Crystal, Symmetry, System, Method, Remark, Result
monoclinic HfO2, P2_1/c, "pair made of a Sr substitutional on Hf and H at an interstitial site (Sr_Hf–H_i), N↑ − N↓ equivalent to 1 μB at q = +2 and 0 μB at q = +1, higher-lying local minimum at q = +1", HSE, "the host also self-traps holes; from an extrapolated curve; such barriers missed their lab check, and real ones can be far lower", classical barrier for hole capture at charge state +1 (configuration-coordinate diagram) 0.14 eV; Marcus barrier for hole capture in charge state +1 0.16 eV
4H-SiC, -, "Rh at an interstitial site (Rh_i), spin-polarized, total moment 0 μB at charge state +3 and 1 μB at charge state +2", HSE, "such barriers missed their lab check, and real ones can be far lower", classical barrier for hole capture at charge state +2 (configuration-coordinate diagram) 0.02 eV; Marcus barrier for hole capture in charge state +2 0.02 eV
diamond cubic Si, Fd-3m, "Au on Si's site next to C on Si's site, net spin 1 μB at charge 0 and 2 μB at charge -1", HSE, "the spin is unsure; such barriers missed their lab check, and real ones can be far lower", "classical electron-capture energy barrier from the crossing of the configuration-coordinate curves, initial charge 0 0.35 eV; nonradiative electron capture barrier in the Marcus approximation, charge state 0 before capture 0.38 eV; Marcus barrier for hole capture in charge state -1 0.54 eV"
GaN, -, "Ru substitutional on Ga (RuGa), spin-polarized, total moment 0 μB at charge state +1 and 1 μB at charge state 0", HSE, "from an extrapolated curve; such barriers missed their lab check, and real ones can be far lower", "classical electron-capture energy barrier from the crossing of the configuration-coordinate curves, initial charge +1 0.01 eV"
β-Si3N4, -, "C substitutional on N (CN), N site surrounded by 3 Si atoms averaging 1.73 Å away, m_tot(q = 0) = 1 μB, m_tot(q = -1) = 0 μB, q = -1 not in its ground-state configuration", r²SCAN, "from an extrapolated curve; such barriers missed their lab check, and real ones can be far lower", classical barrier for hole capture at charge state -1 (configuration-coordinate diagram) 0.50 eV